DFT results

A neutral Al vacancy in Ga2AlAs3 (P3m1, no. 156) (54 atoms per supercell, pure elements as reference) was studied in r2SCAN (remark: doubtful: it includes the strain energy of another functional's geometry), where its formation energy equals 4.5 eV.
Neutral Ge on the Mg site (site 2 of 2) in Mg2TiGeO6 (R3, no. 146) (40 atoms per supercell, pure elements as reference) was studied in r2SCAN, where its formation energy equals 5.6 eV.
Neutral Al on the Cu site in AlCu (R-3m, no. 166) (Al-rich limit, 32-atom supercell) was studied in PBE+D3(BJ) (remark: doubtful: it includes the strain energy of another functional's geometry), where its formation energy equals 0.1 eV.
Within r2SCAN, neutral Ga on the Sb site in GaSb-I (Ga-rich limit, 32-atom supercell) (remark: doubtful: it includes the strain energy of another functional's geometry) is found to have a formation energy of 1.1 eV.
The neutral Ge self-interstitial in Sn2SiGe3 (P3m1, no. 156) (24 atoms per supercell, pure elements as reference) was studied in r2SCAN (remark: doubtful: it includes the strain energy of another functional's geometry), where its formation energy equals 3.3 eV.
A neutral In-on-Ga antisite (site 2 of 2) in In2Ga2AlAs5 (Cm) (30-atom cell, from the pure elements) was studied in PBE+D3(BJ) (remark: doubtful: it includes the strain energy of another functional's geometry), where its formation energy equals 0.1 eV.
Within PET-OMat-S (machine-learned potential), a neutral Te vacancy (3-fold site) in GeSb2Se2Te2 (R3m, no. 160) (28 atoms per supercell, pure elements as reference) (remark: doubtful: it includes the strain energy of another functional's geometry) is found to have a formation energy of 1.2 eV.
A neutral Zn vacancy in hcp Zn (36 atoms per supercell, pure elements as reference) was studied in SevenNet-0 (machine-learned potential), where its formation energy equals 0.3 eV. In the lab, Zn (hcp, P63/mmc) shows a vacancy formation energy of 0.53 eV.
Within PBE+D3(BJ), a neutral S-on-Mo antisite in WMoS2Se2 (P-6m2) (24-atom cell, from the pure elements) is found to have a formation energy of 5.0 eV.
Within PBEsol, a neutral Ta vacancy in Ta2Si (I4/mcm, no. 140) (Ta-rich limit, 24-atom supercell) is found to have a formation energy of 3.2 eV.
Within MACE-MPA-0 (machine-learned potential), a neutral Si vacancy (next to 3 Mo, 1 Ru and 4 Si) in RuMo3Si8 (Cmmm, no. 65) (24 atoms per supercell, pure elements as reference) is found to have a formation energy of 1.5 eV.
Neutral Ru on the Si site in Ru4Ge3Si (R3, no. 146) (32 atoms per supercell, pure elements as reference) was studied in WC (remark: doubtful: it includes the strain energy of another functional's geometry), where its formation energy equals 2.8 eV.
A neutral Li vacancy in Li2MgMn3O8 (R-3m, no. 166) (28 atoms per supercell, pure elements as reference) was studied in PBE (remark: doubtful: it includes the strain energy of another functional's geometry), where its formation energy equals 4.8 eV.
Within PBE+D3(BJ), a neutral Se vacancy (site 3 of 6) in a sheet of Bi3SbSe6 (20 atoms per supercell, pure elements as reference) (remark: doubtful: it includes the strain energy of another functional's geometry) is found to have a formation energy of 2.2 eV.
A neutral S-on-Se antisite in Cd3SSeTe (Imm2) (30-atom cell, from the pure elements) was studied in LDA (remark: doubtful: it includes the strain energy of another functional's geometry), where its formation energy equals -0.1 eV.
Within PBE+D3(BJ), the neutral Te self-interstitial in Hf4SSe6Te (Pm, no. 6) (24 atoms per supercell, pure elements as reference) is found to have a formation energy of 2.6 eV.
Within MACE-MPA-0+D3(BJ) (machine-learned potential), a neutral Hf vacancy in rutile HfO2 (Hf-rich limit, 24-atom supercell) (remark: doubtful) is found to have a formation energy of 17.1 eV.
Neutral Sn on the Ge site in Si2GeSn (P3m1, no. 156) (36 atoms per supercell, pure elements as reference) was studied in PBEsol, where its formation energy equals 0.1 eV.
A neutral O interstitial in B2AsSb (P-4m2) (32-atom cell, from the pure elements) was studied in r2SCAN (remark: doubtful: it includes the strain energy of another functional's geometry), where its formation energy equals -1.2 eV.
Within PBEsol, the neutral O self-interstitial in Sc2InGaO6 (R3, no. 146) (40 atoms per supercell, pure elements as reference) is found to have a formation energy of 1.5 eV.
Within PBE+D3(BJ), a neutral Se vacancy in Se (P3121, no. 152) ((0001) biaxial strain ε = -1%, 27-atom cell, relative to the pure elements) (remark: doubtful) is found to have a formation energy of 1.4 eV.
A neutral Sb-on-Al antisite (next to 2 P and 2 Sb) in Al4P3Sb (Amm2) (32-atom cell, from the pure elements) was studied in LAK (remark: doubtful: it includes the strain energy of another functional's geometry), where its formation energy equals 3.4 eV.
Neutral S on the Se site (site 7 of 7) in W3MoSSe7 (P3m1, no. 156) (36 atoms per supercell, pure elements as reference) was studied in rev-vdW-DF2 (remark: doubtful: it includes the strain energy of another functional's geometry), where its formation energy equals -0.7 eV.
Within r2SCAN, neutral interstitial B in CsMnSb (P4/nmm, no. 129) (24 atoms per supercell, pure elements as reference) (remark: doubtful: it includes the strain energy of another functional's geometry) is found to have a formation energy of 2.3 eV.